Relaxed structures from a DFT study of the etch step (*C)2SiF2 + HF(g) → (*C)SiF3 + *CH (HF breaking the Si-C back bond; once the site has reacted with 1 HF) on 4H-SiC(0001), with one H on each top Si atom

They can include metastable forms, forms that only their symmetry keeps from distorting, and reference structures, such as a clean host or a free molecule. Many lattices were held, and may come from another functional. Learned potentials proposed many of the starting structures, and made any amorphous part.

A slab (48 C, 3 F, 25 H and 48 Si atoms), relaxed in r2SCAN+rVV10 with the first 36 atoms held:
124
Lattice="10.6518 0 0 -5.3259 9.2248 0 0 0 27.5" pbc="T T F"
H 0 0 6
H 5.326 0 6
H 2.663 1.537 6
H 7.989 1.537 6
H 0 3.075 6
H 5.326 3.075 6
H -2.663 4.612 6
H 2.663 4.612 6
H 0 6.15 6
H 5.326 6.15 6
H -2.663 7.687 6
H 2.663 7.687 6
C 0 0 7.098
C 5.326 0 7.098
C 2.663 1.537 7.098
C 7.989 1.537 7.098
C 0 3.075 7.098
C 5.326 3.075 7.098
C -2.663 4.612 7.098
C 2.663 4.612 7.098
C 0 6.15 7.098
C 5.326 6.15 7.098
C -2.663 7.687 7.098
C 2.663 7.687 7.098
Si 3.551 0 7.729
Si 8.877 0 7.729
Si 0.888 1.537 7.729
Si 6.214 1.537 7.729
Si -1.775 3.075 7.729
Si 3.551 3.075 7.729
Si 0.888 4.612 7.729
Si 6.213 4.612 7.729
Si -1.775 6.15 7.729
Si 3.551 6.15 7.729
Si -4.438 7.687 7.729
Si 0.888 7.687 7.729
C 8.872 0.01 9.618
C 0.891 1.533 9.599
C 6.21 1.539 9.62
C -1.778 3.078 9.621
C 3.555 3.073 9.618
C 0.89 4.612 9.608
C 6.217 4.612 9.626
C -1.778 6.146 9.621
C 3.555 6.152 9.618
C 0.891 7.692 9.599
C 6.21 7.685 9.62
C -1.779 9.214 9.618
Si -0.002 0.005 10.237
Si 2.661 1.531 10.234
Si 0.006 3.066 10.222
Si 2.665 4.612 10.24
Si 0.006 6.159 10.223
Si 2.661 7.693 10.234
Si -0.002 9.219 10.237
Si 7.98 1.548 10.259
Si 5.33 3.077 10.26
Si 7.987 4.612 10.269
Si 5.33 6.148 10.26
Si -2.672 7.676 10.259
C -0.005 0.01 12.113
C 2.659 1.525 12.106
C 0.017 3.056 12.086
C 2.662 4.613 12.119
C 0.017 6.169 12.086
C 2.658 7.7 12.106
C -0.005 9.214 12.113
C 7.973 1.557 12.156
C 5.331 3.078 12.155
C -2.644 4.612 12.183
C 5.331 6.147 12.155
C -2.679 7.667 12.157
Si 4.428 1.521 12.735
Si 1.782 3.064 12.74
Si -0.817 4.612 12.687
Si 1.782 6.161 12.74
Si 4.427 7.704 12.735
Si 7.091 0.006 12.76
Si 9.756 1.546 12.757
Si 7.098 3.096 12.843
Si 4.426 4.613 12.779
Si 7.098 6.127 12.841
Si -0.895 7.68 12.758
Si -3.561 9.219 12.759
C -0.682 4.612 14.532
C 7.068 0.015 14.647
C 4.39 1.485 14.596
C 9.736 1.557 14.646
C 1.788 3.054 14.626
C 1.787 6.171 14.626
C -0.916 7.668 14.649
C 4.389 7.74 14.597
C -3.583 9.21 14.648
H -1.753 4.611 14.668
C 4.402 4.614 14.676
C 7.026 3.082 14.801
C 7.026 6.142 14.799
Si 2.641 1.512 15.249
Si 2.64 7.714 15.249
Si 10.619 0.012 15.254
Si 7.971 1.529 15.322
Si 5.185 3.002 15.289
Si 0.033 3.055 15.256
Si 2.626 4.613 15.262
Si 0.033 6.17 15.256
Si 5.187 6.225 15.291
Si -2.682 7.694 15.316
Si -0.032 9.214 15.259
Si 7.407 4.613 15.798
H 5.284 0.015 16.747
H 2.663 1.518 16.737
H 4.986 2.834 16.743
H 0.06 3.062 16.739
H 2.585 4.614 16.749
H 0.059 6.162 16.738
H 5.002 6.394 16.748
H 2.66 7.711 16.737
H 5.282 9.211 16.742
H 8.025 1.45 16.804
F -1.998 4.61 16.805
H -2.635 7.768 16.801
F 6.363 4.615 17.052
H 6.518 3.4 18.437
F 6.673 2.607 18.894

A slab (48 C, 3 F, 25 H and 48 Si atoms), relaxed in r2SCAN+rVV10 with the first 36 atoms held:
124
Lattice="10.6518 0 0 -5.3259 9.2248 0 0 0 27.5" pbc="T T F"
H 0 0 6
H 5.326 0 6
H 2.663 1.537 6
H 7.989 1.537 6
H 0 3.075 6
H 5.326 3.075 6
H -2.663 4.612 6
H 2.663 4.612 6
H 0 6.15 6
H 5.326 6.15 6
H -2.663 7.687 6
H 2.663 7.687 6
C 0 0 7.098
C 5.326 0 7.098
C 2.663 1.537 7.098
C 7.989 1.537 7.098
C 0 3.075 7.098
C 5.326 3.075 7.098
C -2.663 4.612 7.098
C 2.663 4.612 7.098
C 0 6.15 7.098
C 5.326 6.15 7.098
C -2.663 7.687 7.098
C 2.663 7.687 7.098
Si 3.551 0 7.729
Si 8.877 0 7.729
Si 0.888 1.537 7.729
Si 6.214 1.537 7.729
Si -1.775 3.075 7.729
Si 3.551 3.075 7.729
Si 0.888 4.612 7.729
Si 6.213 4.612 7.729
Si -1.775 6.15 7.729
Si 3.551 6.15 7.729
Si -4.438 7.687 7.729
Si 0.888 7.687 7.729
C 8.876 0.004 9.606
C 0.884 1.54 9.606
C 6.211 1.536 9.609
C -1.78 3.083 9.625
C 3.55 3.073 9.605
C 0.889 4.614 9.609
C 6.218 4.614 9.628
C -1.779 6.147 9.628
C 3.564 6.15 9.622
C -4.438 7.688 9.624
C 0.89 7.686 9.605
C -1.782 9.214 9.623
Si -0.003 0.006 10.236
Si 2.659 1.537 10.23
Si 7.987 1.538 10.238
Si 0 3.077 10.238
Si 5.323 3.073 10.236
Si 2.667 4.611 10.233
Si 0.003 6.152 10.237
Si 2.666 7.69 10.23
Si -0.001 9.221 10.233
Si -2.666 4.619 10.281
Si 5.343 6.151 10.27
Si -2.672 7.673 10.271
C -0.006 0.012 12.112
C 2.654 1.538 12.099
C 7.985 1.536 12.112
C 0.004 3.078 12.113
C 5.317 3.07 12.106
C 2.667 4.612 12.105
C 0.008 6.155 12.108
C 2.668 7.695 12.099
C -0.001 9.22 12.105
C -2.66 4.608 12.209
C 5.351 6.151 12.186
C -2.676 7.667 12.186
Si 1.763 0.015 12.747
Si 7.098 0.001 12.742
Si 4.425 1.528 12.727
Si 1.776 3.079 12.742
Si 1.789 6.157 12.728
Si 4.432 7.706 12.746
Si -0.894 1.55 12.755
Si 7.08 3.048 12.767
Si -0.854 4.617 12.77
Si 4.434 4.604 12.754
Si -0.877 7.687 12.755
Si -3.534 6.123 12.905
C 7.083 0.008 14.627
C 1.742 0.066 14.618
C 4.394 1.517 14.594
C -0.904 1.567 14.645
C 6.998 2.964 14.638
C 1.78 3.094 14.627
C -0.738 4.646 14.641
C 4.426 4.612 14.631
C 1.815 6.178 14.597
C -0.88 7.699 14.632
C 4.398 7.749 14.617
H 7.462 3.878 14.989
H -1.76 4.696 14.996
C -3.614 6.261 15.018
Si 5.317 0.022 15.241
Si 2.649 1.57 15.24
Si 2.65 4.632 15.241
Si 2.642 7.717 15.241
Si -0.018 0.031 15.256
Si 7.976 1.522 15.277
Si 5.242 3.032 15.263
Si 0.023 3.078 15.277
Si 0.079 6.202 15.265
Si 5.164 6.206 15.277
Si -2.63 7.856 15.279
H 5.317 0.046 16.729
H 10.649 0.002 16.745
H 2.656 1.561 16.728
H 5.057 2.907 16.723
H 2.632 4.642 16.729
H 4.885 6.168 16.735
H 0.268 6.305 16.726
H 2.648 7.706 16.729
H -2.451 8.074 16.737
H 7.994 1.498 16.764
H 0.035 3.048 16.764
Si 7.367 5.683 16.779
F 6.747 4.29 17.193
F -1.773 5.485 17.194
F -3.843 6.674 17.88

A slab (48 C, 3 F, 25 H and 48 Si atoms), relaxed in r2SCAN+rVV10 with the first 36 atoms held:
124
Lattice="10.6518 0 0 -5.3259 9.2248 0 0 0 27.5" pbc="T T F"
H 0 0 6
H 5.326 0 6
H 2.663 1.537 6
H 7.989 1.537 6
H 0 3.075 6
H 5.326 3.075 6
H -2.663 4.612 6
H 2.663 4.612 6
H 0 6.15 6
H 5.326 6.15 6
H -2.663 7.687 6
H 2.663 7.687 6
C 0 0 7.098
C 5.326 0 7.098
C 2.663 1.537 7.098
C 7.989 1.537 7.098
C 0 3.075 7.098
C 5.326 3.075 7.098
C -2.663 4.612 7.098
C 2.663 4.612 7.098
C 0 6.15 7.098
C 5.326 6.15 7.098
C -2.663 7.687 7.098
C 2.663 7.687 7.098
Si 3.551 0 7.729
Si 8.877 0 7.729
Si 0.888 1.537 7.729
Si 6.214 1.537 7.729
Si -1.775 3.075 7.729
Si 3.551 3.075 7.729
Si 0.888 4.612 7.729
Si 6.213 4.612 7.729
Si -1.775 6.15 7.729
Si 3.551 6.15 7.729
Si -4.438 7.687 7.729
Si 0.888 7.687 7.729
C 8.873 0.01 9.618
C 0.89 1.533 9.6
C 6.21 1.539 9.62
C -1.778 3.078 9.621
C 3.555 3.073 9.618
C 0.89 4.612 9.608
C 6.217 4.613 9.626
C -1.778 6.146 9.621
C 3.555 6.152 9.618
C 0.89 7.692 9.6
C 6.21 7.686 9.62
C -1.779 9.215 9.618
Si -0.001 0.005 10.237
Si 2.661 1.532 10.234
Si 0.006 3.066 10.223
Si 2.666 4.612 10.241
Si 0.006 6.159 10.223
Si 2.661 7.693 10.234
Si -0.002 9.22 10.237
Si 7.98 1.548 10.258
Si 5.33 3.077 10.26
Si 7.987 4.612 10.269
Si 5.33 6.148 10.26
Si -2.671 7.676 10.258
C -0.004 0.01 12.113
C 2.659 1.525 12.107
C 0.017 3.057 12.087
C 2.663 4.612 12.12
C 0.017 6.168 12.088
C 2.659 7.699 12.107
C -0.005 9.215 12.113
C 7.973 1.557 12.155
C 5.331 3.079 12.155
C -2.645 4.612 12.182
C 5.331 6.146 12.155
C -2.679 7.668 12.156
Si 4.428 1.521 12.736
Si 1.784 3.065 12.741
Si -0.818 4.612 12.69
Si 1.783 6.16 12.741
Si 4.428 7.703 12.735
Si 7.091 0.006 12.759
Si 9.757 1.545 12.756
Si 7.098 3.097 12.841
Si 4.426 4.612 12.783
Si 7.098 6.128 12.841
Si -0.895 7.68 12.756
Si -3.561 9.219 12.76
C -0.683 4.612 14.536
C 7.069 0.015 14.648
C 4.391 1.485 14.597
C 9.737 1.556 14.646
C 1.789 3.054 14.626
C 1.788 6.171 14.626
C -0.916 7.669 14.647
C 4.39 7.739 14.596
C -3.583 9.211 14.649
H -1.754 4.609 14.678
C 4.402 4.613 14.681
C 7.027 3.081 14.797
C 7.027 6.144 14.796
Si 2.642 7.714 15.25
Si 10.619 0.011 15.256
Si 2.642 1.512 15.251
Si 7.971 1.531 15.315
Si 5.186 3 15.299
Si 0.035 3.053 15.253
Si 2.626 4.613 15.269
Si 0.034 6.171 15.254
Si 5.187 6.226 15.298
Si -2.682 7.694 15.315
Si -0.032 9.214 15.257
Si 7.388 4.613 15.798
H 5.283 0.013 16.745
H 2.663 1.52 16.738
H 0.059 3.056 16.736
H 0.06 6.17 16.736
H 2.664 7.708 16.737
H 5.28 9.211 16.744
H 8.022 1.458 16.8
H 4.998 2.823 16.754
F -2.002 4.615 16.812
H 2.578 4.611 16.755
H 5 6.404 16.753
H -2.632 7.766 16.8
F 6.352 4.613 17.029
H -0.938 4.614 18.323
F -0.275 4.62 18.97

A slab (48 C, 3 F, 25 H and 48 Si atoms), relaxed in r2SCAN+rVV10 with the first 36 atoms held:
124
Lattice="10.6518 0 0 -5.3259 9.2248 0 0 0 27.5" pbc="T T F"
H 0 0 6
H 5.326 0 6
H 2.663 1.537 6
H 7.989 1.537 6
H 0 3.075 6
H 5.326 3.075 6
H -2.663 4.612 6
H 2.663 4.612 6
H 0 6.15 6
H 5.326 6.15 6
H -2.663 7.687 6
H 2.663 7.687 6
C 0 0 7.098
C 5.326 0 7.098
C 2.663 1.537 7.098
C 7.989 1.537 7.098
C 0 3.075 7.098
C 5.326 3.075 7.098
C -2.663 4.612 7.098
C 2.663 4.612 7.098
C 0 6.15 7.098
C 5.326 6.15 7.098
C -2.663 7.687 7.098
C 2.663 7.687 7.098
Si 3.551 0 7.729
Si 8.877 0 7.729
Si 0.888 1.537 7.729
Si 6.214 1.537 7.729
Si -1.775 3.075 7.729
Si 3.551 3.075 7.729
Si 0.888 4.612 7.729
Si 6.213 4.612 7.729
Si -1.775 6.15 7.729
Si 3.551 6.15 7.729
Si -4.438 7.687 7.729
Si 0.888 7.687 7.729
C 8.873 0.01 9.618
C 0.891 1.533 9.6
C 6.21 1.539 9.62
C -1.778 3.078 9.621
C 3.555 3.073 9.618
C 0.89 4.612 9.608
C 6.217 4.612 9.626
C -1.778 6.146 9.621
C 3.555 6.152 9.618
C 0.89 7.692 9.6
C 6.21 7.685 9.62
C -1.779 9.215 9.618
Si -0.001 0.005 10.237
Si 2.661 1.532 10.234
Si 0.006 3.066 10.223
Si 2.666 4.613 10.24
Si 0.006 6.159 10.223
Si 2.661 7.693 10.234
Si -0.002 9.22 10.237
Si 7.98 1.548 10.258
Si 5.33 3.077 10.26
Si 7.987 4.612 10.269
Si 5.33 6.148 10.26
Si -2.671 7.677 10.258
C -0.004 0.01 12.113
C 2.659 1.525 12.107
C 0.017 3.057 12.087
C 2.663 4.613 12.119
C 0.016 6.169 12.087
C 2.659 7.699 12.107
C -0.005 9.215 12.113
C 7.973 1.557 12.155
C 5.331 3.079 12.156
C -2.645 4.612 12.182
C 5.331 6.147 12.155
C -2.679 7.668 12.156
Si 4.428 1.522 12.736
Si 1.783 3.065 12.739
Si -0.819 4.612 12.688
Si 1.783 6.16 12.74
Si 4.428 7.704 12.735
Si 7.091 0.006 12.759
Si 9.756 1.545 12.757
Si 7.098 3.096 12.841
Si 4.426 4.612 12.782
Si 7.098 6.128 12.84
Si -0.895 7.68 12.756
Si -3.561 9.219 12.759
C -0.684 4.612 14.534
C 7.069 0.015 14.647
C 4.39 1.486 14.598
C 9.736 1.557 14.647
C 1.789 3.054 14.624
C 1.787 6.171 14.626
C -0.916 7.668 14.648
C 4.39 7.74 14.597
C -3.584 9.211 14.648
H -1.755 4.604 14.676
C 4.403 4.612 14.682
C 7.027 3.081 14.796
C 7.027 6.145 14.795
Si 2.641 7.714 15.249
Si 10.619 0.012 15.258
Si 2.64 1.512 15.25
Si 7.971 1.531 15.319
Si 5.187 3 15.3
Si 0.036 3.054 15.253
Si 2.625 4.612 15.264
Si 0.033 6.17 15.253
Si 5.186 6.226 15.298
Si -2.682 7.695 15.315
Si -0.032 9.214 15.256
Si 7.389 4.615 15.794
H 5.282 0.012 16.744
H 2.653 1.523 16.738
H 0.064 3.063 16.735
H 0.058 6.162 16.736
H 2.661 7.705 16.736
H 5.281 9.211 16.746
H 8.021 1.46 16.803
H 5.002 2.823 16.755
F -1.998 4.625 16.81
H 2.574 4.609 16.75
H 5.002 6.401 16.753
H -2.633 7.768 16.8
F 6.359 4.61 17.031
H -1.677 3.688 18.335
F -1.47 3.031 18.957
